Calculated properties

With MGGAC, we obtain for triclinic Co₄CuAg₅Al₄ [P-1, No. 2] a near-Fermi-level density of states (DOS, window half-width ≈ 0.4 eV) of 0.555 states/eV per atom.